substitutional Ni (Si site) at the (111) twin boundary of NiSi in the MnP structure, solute coverage of 0.88 nm⁻² | DFT-r2SCAN (remark: not checked against measurements) | E_seg at the most stable site vs. the same site type in bulk NiSi (negative if bound): -0.94 eV